First-principles data

Task: estimate the rev-vdW-DF2 result for Y3Sc2SiTe5 [C2/m, monoclinic] (remark: doubtful: it includes the strain energy of another functional's geometry).
Answer: mixing energy relative to Sc5SiTe5 and Y5SiTe5 in the C2/m structure 18.23 meV per atom